DFT results

Q: What does DFT (r2SCAN) give for Be2CaGe2 (P4/nmm)?
A: The share of sunlight that a flat surface absorbs is 48 %, the plasmonic quality −ε1/ε2 at 633 nm is 0.00, the reflectance at 633 nm is 39 %, the transmittance of daylight through a film 10 nm thick is 38 % and the contrast of the reflectance between polarisations at 633 nm is 1 points.

Q: What does DFT (r2SCAN) give for Bi4ThTe (P4/nmm)?
A: The share of sunlight that a flat surface absorbs is 26 %, the plasmonic quality −ε1/ε2 at 633 nm is 0.64, the reflectance at 633 nm is 74 % and the contrast of the reflectance between polarisations at 633 nm is 22 points.